Computed values

According to DFT (PBEsol), a neutral Mo vacancy (V_Mo) in YMoN3 (Ama2, orthorhombic) (cell size N_atoms = 30) has a net spin moment of the cell of 2 μB and a largest spin moment on one atom of 0.364 μB.

According to r²SCAN+rVV10, CaFe2BiO6 (R3, rhombohedral) has a density of states within about 0.4 eV of the Fermi level of 0.195 states/eV per atom, a spin polarisation near the Fermi level of 25.80 % and a largest spin moment on one atom of 3.740 μB.